{"compound": "changchengite (IrBiS)", "method": "Boltzmann equation in r2SCAN", "fraction of the phonon thermal conductivity carried by interband tunneling at 300 K (r2SCAN BTE) [%]": 0.35, "r2SCAN Boltzmann-transport lattice thermal conductivity anisotropy (highest/lowest direction) at 300 K": 1.00, "smallest eigenvalue of the κL tensor at 300 K (r2SCAN-BTE) [W m-1 K-1]": 16.03, "r2SCAN Boltzmann-equation mean phonon linewidth relative to frequency at 300 K [%]": 0.31, "lattice thermal conductivity (κxx + κyy + κzz)/3 at 300 K (r2SCAN, BTE) [W m-1 K-1]": 16.03}
{"compound": "BaMgSi", "space_group": "Pnma", "system": "temperature: 60", "method": "DFT-HSE06", "κph at 60 K along the most thermally conductive direction, from the BTE at the HSE06 level [W m-1 K-1]": 33.64, "isotopically pure mean κL at 60 K (HSE06, BTE) [W m-1 K-1]": 30.09, "fraction of the scattering of heat-carrying phonons arising from four-phonon (4ph) processes in an HSE06 Boltzmann transport calculation at 60 K [%]": 1.5, "phonon mean free path at 50% cumulative lattice thermal conductivity at 60 K (BTE, HSE06) [nm]": 674.3, "aa component of the lattice thermal conductivity tensor at 60 K (phonon Boltzmann equation, DFT-HSE06) [W m-1 K-1]": 31.69, "lattice thermal conductivity along the b axis at 60 K from the Boltzmann transport equation with HSE06 [W m-1 K-1]": 33.64}
{"compound": "Ti6ON2", "space_group": "P-31m", "method": "r2SCAN, harmonic", "ω_max (r2SCAN) [1/cm]": 577, "ω_min at cell-doubling q-points (r2SCAN, negative if imaginary) [1/cm]": 82, "upper-to-lower edge frequency ratio of the lowest phonon band gap (r2SCAN, 1 if no gap)": 1.14, "volumetric heat capacity at 298 K in the harmonic approximation (r2SCAN) [MJ/(m³·K)]": 2.689}
{"compound": "rhombohedral ordered ZnTe₀.₇₅Se₀.₂₅", "space_group": "#160", "method": "DFT-r2SCAN", "ρ_calc [g/cm^3]": 5.54, "energy relative to competing phases [meV atom⁻¹]": 21, "crystal binding energy relative to isolated atoms [eV per atom]": 2.52}